Calculated properties

According to HSE06, Cr2GaB (P63/mmc) has an enthalpy of formation of 0.39 eV/atom.